{"compound": "As2In3S", "space_group": "P-3m1, no. 164", "method": "r2SCAN", "compression modulus [GPa]": 72}
{"compound": "Al4As3Sb", "space_group": "Pm-3m, no. 221", "method": "HSE06", "compression modulus [GPa]": 85}
{"compound": "BrLaO4Sb2", "space_group": "P4/mmm, no. 123", "method": "PBEsol", "compression modulus [GPa]": 73}
{"compound": "S3SeTeZn5", "space_group": "Imm2, no. 44", "method": "PET-MAD-S 1.6 (machine-learned potential)", "compression modulus [GPa]": 66}
{"compound": "Mg4Sc3Ag", "space_group": "Im-3m", "method": "PBEsol", "compression modulus [GPa]": 53}
{"compound": "CuAu-ordered CuInS2", "space_group": "P-4m2", "experiment": "CuInS2 (chalcopyrite, I-42d): bulk modulus = 71.1 GPa", "method": "r2SCAN", "compression modulus [GPa]": 74}
{"compound": "CoMg4", "space_group": "I4/m, no. 87", "method": "SevenNet-l3i5 (machine-learned potential)", "compression modulus [GPa]": 41}
{"compound": "Al4CdN4Te", "space_group": "R3m, no. 160", "method": "PET-OMAD-S (machine-learned potential)", "compression modulus [GPa]": 86}
{"compound": "AlBa2Te4", "space_group": "P2_1/m, no. 11", "method": "PET-OMat-S (machine-learned potential)", "compression modulus [GPa]": 24}
{"compound": "AlCuIrPd", "space_group": "F-43m, no. 216", "method": "PBEsol", "compression modulus [GPa]": 217}
{"compound": "CaCoO6Pt", "space_group": "P312, no. 149", "method": "PET-OMat-S (machine-learned potential)", "compression modulus [GPa]": 98}
{"compound": "LaSn2Zn", "space_group": "P4/nmm, no. 129", "method": "SevenNet-0 (machine-learned potential)", "compression modulus [GPa]": 49}
{"compound": "Ag2BaGa3", "space_group": "P6/mmm, no. 191", "method": "PBEsol", "compression modulus [GPa]": 66}
{"compound": "AlPdPt2", "space_group": "P4/mbm, no. 127", "method": "PBEsol", "compression modulus [GPa]": 220}
{"compound": "Co2PtTi", "space_group": "P4/mmm, no. 123", "method": "SevenNet-l3i5 (machine-learned potential)", "compression modulus [GPa]": 204}
{"compound": "SSn4Te3", "space_group": "R-3m, no. 166", "method": "PBEsol", "compression modulus [GPa]": 50}
{"compound": "Pb4S3Se", "space_group": "C2/m", "method": "r2SCAN", "compression modulus [GPa]": 56}
{"compound": "AgPdY2", "space_group": "Fm-3m, no. 225", "method": "PBEsol", "compression modulus [GPa]": 88}
{"compound": "RbMg4Sb3", "space_group": "R-3m", "method": "PBEsol", "compression modulus [GPa]": 30}
{"compound": "Pd2Zn3", "space_group": "R-3m, no. 166", "method": "PET-MAD-S 1.6 (machine-learned potential)", "compression modulus [GPa]": 118}
{"compound": "CdF6Th", "space_group": "Fm-3m, no. 225", "method": "PET-MAD-S 1.6 (machine-learned potential)", "compression modulus [GPa]": 69}
{"compound": "Mg7Sn4Zn", "space_group": "P-43m, no. 215", "method": "PBEsol+D3(BJ)", "compression modulus [GPa]": 49}
{"compound": "B4Ta2W", "space_group": "Immm, no. 71", "method": "SevenNet-l3i5 (machine-learned potential)", "compression modulus [GPa]": 294}
{"compound": "LaO2Y", "space_group": "R-3m, no. 166", "method": "r2SCAN", "compression modulus [GPa]": 99}